Computed values

| formula | space group | case | method | remark | result |
|---|---|---|---|---|---|
| WO3 | P2_1/c | point defect C_O, on the 4e site with 2 W neighbours at a mean 1.97 Å | DD-RSH-CAM | not converged with the cell's size; a lower state may be missing; an unsure finite-size correction | E_ZPL (hole capture, initial charge +5) 2.99 eV; reorganization energy for hole capture by the q = +5 defect 0.60 eV; average phonon energy ⟨ħω⟩ for hole trapping at a defect of charge +5 76 meV; classical barrier for nonradiative hole capture in charge state +5 2.42 eV; emission peak energy for radiative hole capture in charge state +5 2.40 eV; PL FWHM (300 K, hole capture, initial charge +5) 0.53 eV |
| alpha-quartz GeO2 | P3121 | Mg on Ge's site | r2SCAN with HSE06 band edges + a polaron self-interaction correction | - | E_ZPL (electron capture, initial charge -1) 2.06 eV; E_rel (e⁻ capture at q = -1) 1.13 eV; mean phonon energy ħω for electron capture at q = -1 65 meV; lower bound on the HR factor for electron capture at charge -1 17.4; classical ΔEb for nonradiative electron capture at charge -1 0.20 eV; PL band width W(300 K) for electron capture by the -1 state 0.69 eV |
| greenockite (CdS) | - | point defect Sn_Cd | DD-RSH-CAM | a charge may not be stable | E_ZPL (hole capture, initial charge +1) 1.91 eV; reorganization energy for hole capture by the q = +1 defect 0.67 eV; average phonon energy ⟨ħω⟩ for hole trapping at a defect of charge +1 35 meV; lower bound on the HR factor for hole capture at charge +1 19.3; classical barrier for nonradiative hole capture in charge state +1 0.58 eV; emission peak energy for radiative hole capture in charge state +1 1.24 eV |
| h-BN | P63/mmc | Sn on B's site | r2SCAN+rVV10 with HSE06 band edges | this method missed its lab check on levels | E_ZPL (electron capture, initial charge 0) 2.79 eV; E_rel (e⁻ capture at q = 0) 0.86 eV; mean phonon energy ħω for electron capture at q = 0 75 meV; classical ΔEb for nonradiative electron capture at charge 0 1.08 eV; PL band width W(300 K) for electron capture by the 0 state 0.63 eV |
| wurtzite ZnO | P6_3mc | vanadium at the Zn position | HSE06 | this method missed its lab check on levels | E_ZPL (hole capture, initial charge +1) 1.40 eV; reorganization energy for hole capture by the q = +1 defect 1.03 eV; average phonon energy ⟨ħω⟩ for hole trapping at a defect of charge +1 73 meV; lower bound on the HR factor for hole capture at charge +1 14.2; classical barrier for nonradiative hole capture in charge state +1 0.03 eV |
| HfZrO4 | Cmmm | interstitial N | r2SCAN with HSE06 band edges | a lower state may be missing; a charge may not be stable | E_ZPL (electron capture, initial charge 0) 3.29 eV; E_rel (e⁻ capture at q = 0) 2.10 eV; PL band width W(300 K) for electron capture by the 0 state 0.90 eV |
| cristobalite-like GeSe2 | I-42d | point defect Cl_i | r2SCAN+rVV10 with HSE06 band edges | a lower state may be missing | E_ZPL (hole capture, initial charge -1) 1.27 eV; reorganization energy for hole capture by the q = -1 defect 0.72 eV; PL FWHM (300 K, hole capture, initial charge -1) 0.46 eV |
| alpha-GeTe | R3m | interstitial Zn | r2SCAN+rVV10 with HSE06 band edges | a lower state may be missing; this method missed its lab check on levels | E_ZPL (electron capture, initial charge +1) 0.48 eV; E_rel (e⁻ capture at q = +1) 0.46 eV |